Computed values

We ran MACE-MPA-0 (machine-learned potential) on LaScO3 (space group R3c) and found that its formation energy per atom is -3.67 eV/atom.

When CrNbS4 (space group P-6m2) (+1% biaxial strain in the (0001) plane, other dimensions held) is calculated with rVV10 (remark: doubtful), the average nearest-neighbour interatomic distance is 2.425 Å, the minimum first-shell coordination distance d_min of Nb is 2.481 Å and the longest Nb bond length in the first coordination shell is 2.481 Å.

When In5PAs4 (space group R3m) is calculated with PET-MAD-S 1.6 (machine-learned potential), the volume is 27.9 Å³ per atom.

When PbSc2ZrO6 (space group P21/c) is calculated with MACE-MPA-0 (machine-learned potential), the volume is 15.1 Å³ per atom.

When In2TeSe (space group R3m) is calculated with DFT-LDA, the wavenumber of the lowest-lying optical phonon at the Brillouin zone centre (negative if imaginary) is 37.66 cm^-1.

Experimentally, ZrO2 (phase not stated) has a band gap of 5.7 eV (approximate). When rutile-type ZrO2 (space group P42/mnm) is calculated with GW (G0W0@LDA), the calculated band gap is 5.21 eV.

When CaZnH4 (space group Cmmm) is calculated with DFT (PBE), the crystallographic density Dx is 2.652 g/cm³, the average nearest-neighbour interatomic distance is 1.880 Å, the unit-cell edge length a is 5.429 Å, the unit-cell edge length b is 6.792 Å, the c lattice constant is 3.719 Å and the mean distance d_avg of the 6 nearest atoms from the Ca site is 2.208 Å.

When Sr2HfPbO6 (space group P4/mmm) is calculated with mBJ, the calculated band gap is 3.02 eV.

When Li2CoNiO4 (space group C2/m) is calculated with DFT (PBEsol), the formation energy per atom is -1.48 eV/atom.

We ran DFT (PBE) on YNi2Ga (space group Pnma) and found that its magnetization M is 0.00 μ_B/atom.

We ran DFT (PBEsol) on LiNaCo2O4 (space group C2/m) (remark: doubtful) and found that its electron band mass is 1.30 m_e.

We ran r2SCAN+rVV10 on Sr2BiTaO6 (space group P4/mmm) (remark: doubtful: it includes the strain energy of another functional's geometry) and found that its formation energy per atom is -2.59 eV/atom.